Simulation summary

With DFT (r2SCAN), we obtain for Ca₂MnN₃ (P1̄, #2) a modulus of rigidity of 54.3 GPa, a Young's modulus of 139 GPa, a negative ratio of transverse to axial strain of 0.28, a crystallographic density D_x of 3.66 g/cm³, an incompressibility K of 103 GPa and an A_U of 0.77.
With r²SCAN+rVV10, we obtain for Tl₂YbP₂S₇ (C2/m, #12) an electron occupation of the 6s subshell per thallium atom of 1.9, an occupied Tl 6s band centre relative to the VBM of -3.68 eV, an electron occupation of the 6p subshell per thallium atom of 0.8, an electron occupation of the 5d subshell per ytterbium atom of 1.9, an electron occupation of the 4f subshell per ytterbium atom of 13.3 and an occupied Yb 4f band centre relative to the VBM of -1.52 eV.
Calculations on MgRhTe (F4̄3m, #216) with DFT (r2SCAN) yield a distance between the nearest magnesium and rhodium atoms of 2.69 angstrom and a distance between the nearest rhodium and tellurium atoms of 2.69 angstrom.
Calculations on W3CrB4 (Imm2) with DFT (r2SCAN) yield a C11 of 554 GPa, a C12 of 192 GPa, a C13 of 219 GPa, a C22 of 581 GPa, a C23 of 188 GPa and a C33 of 599 GPa.
Calculations on Ca₃Pd₈In (R3m, #160) with DFT (r2SCAN) yield a shortest Pd–Pd bond length of 2.68 angstrom, a distance between the nearest calcium and palladium atoms of 3.07 angstrom and a distance between the nearest palladium and indium atoms of 3.11 angstrom.
With r²SCAN+SOC, we obtain for C₁₉H₁₀BrCl₃O (P1̄, #2) a hole-band spin splitting of 0.00 meV, a coefficient α of the SOC-induced valence-band spin splitting of 0.00 eV Å, a conduction band spin-splitting energy of 0.00 meV and a conduction-band spin-splitting coefficient α of 0.00 eV Å.
Calculations on Mg4RhCu3 (P4/mmm) with DFT (r2SCAN) yield an interband contribution to ε_2 at 0.5 eV of 106, an interband contribution to ε_2 at 0.75 eV of 42, an interband contribution to ε_2 at 1 eV of 27, an interband contribution to ε_2 at 1.25 eV of 13, an interband contribution to ε_2 at 1.5 eV of 9.6 and an interband contribution to ε_2 at 2 eV of 12.
Calculations on Na₄PuMo₄O₁₆ (I4₁/a, #88) with r²SCAN+U yield an EFG tensor eigenvalue V_zz for Na of 1.05 ×10²¹ V/m², a Na-site field-gradient asymmetry parameter of 0.46, an unsigned quadrupole coupling constant (QCC) of Na of 2.64 MHz, a highest NQR transition frequency for Na of 1.37 MHz, an EFG tensor eigenvalue V_zz for Mo of 3.98 ×10²¹ V/m² and a Mo-site field-gradient asymmetry parameter of 0.98.